Within MS-PBEl, KV2Br3Cl3 (space group Cm) is found to have a density of states within about 0.4 eV of the Fermi level of 0.340 states/eV per atom, a spin polarisation near the Fermi level of 100 % and a largest spin moment on one atom of 2.324 μB.
Cobalt incorporated on the arsenic sublattice (5-fold site) in Y2Ni4GeAs3 (space group P-4m2) (Co doping level: 16.7%) was studied in DFT-PBEsol, where its density of states within about 0.4 eV of the Fermi level equals 0.674 states/eV per atom, its spin polarisation near the Fermi level equals -18.65 %, its net spin moment of the cell equals 2.548 μB and its largest spin moment on one atom equals 1.621 μB.
Mg3PdAl3Ge2 (space group P-62m) was studied in optB88-vdW, where its density of states within about 0.4 eV of the Fermi level equals 0.250 states/eV per atom.
Within DFT-PBEsol, bismuth incorporated on the iridium sublattice in NiAs-type IrSn (space group P6_3/mmc) (Bi doping level: 8.33%) is found to have a density of states within about 0.4 eV of the Fermi level of 0.521 states/eV per atom.